According to RPBE on r²SCAN geometries, substitutional palladium on an zirconium site in a-Ni<sub>50</sub>Zr<sub>50</sub> (averaged over sites) (remark: the same calculation in r2SCAN missed its lab check; a learned potential made the glass; only 1 site gave a value; sites were chosen for an easy hop of the host's atom) has a vacancy-assisted diffusion activation energy measured from the Zr self-diffusion value (difference of migration barriers, less the binding to the vacancy) of 0.57 eV.